First-principles data

compound, symmetry, case, functional, result
tetragonal ordered RuSn0.5Si0.5, P4/mmm, -, r2SCAN, (ρλ)_max (worst transport axis) 20.0 ×10⁻¹⁶ Ω m²
orthorhombic Pa2Tl2Se5, Cmce, -, r2SCAN+rVV10 shifted to the HSE06 gap, a-axis refractive index at 589 nm 3.14; refractive index at 589 nm for light polarized along b 3.12; refractive index nc at 589 nm 3.09
tetragonal Ga5Zn3Ca2, P-4m2, -, r2SCAN, ωp 5.34 eV; rms electron group velocity at EF 8.23 ×10⁵ m/s; ρλ 15.2 ×10⁻¹⁶ Ω m²; minimum unscreened plasma frequency 3.78 eV; largest principal plasma frequency 5.97 eV; resistivity–mean free path product along the best axis 12.7 ×10⁻¹⁶ Ω m²
monoclinic IrY3Si3, C2/m, 193Ir Mössbauer spectroscopy, r2SCAN, Ir isomer shift δ (vs. Ir metal) 0.06 mm/s